Calculated properties

the reaction CH2C* → CHC* + H* on Al/Ni-terminated NiAl(110) was studied in harmonic transition-state theory on RPBE//rev-vdW-DF2, where its base-10 logarithm of the forward reaction rate constant in s⁻¹ at 200 °C equals 2.3, its base-10 logarithm of the forward reaction rate constant in s⁻¹ at 300 °C equals 4.1, its base-10 logarithm of the forward reaction rate constant in s⁻¹ at 400 °C equals 5.4 and its log10 of the reverse rate coefficient in s⁻¹ per surface site at 300 °C, for unit coverages of the reacting species equals 6.5.